Computed values

pristine amorphous Al₂O₃ surface, reaction AlCl3* + pyridine(g) → AlCl3(py)* (py = pyridine) at a top Al atom (originally bonded to 3 O), 1.11 nm² cell; RPBE//r²SCAN+rVV10 (remark: not checked against measurements; a state may be metastable; one patch of a glass that a learned potential made); ΔE_rxn for the ligand-uptake step -0.42 eV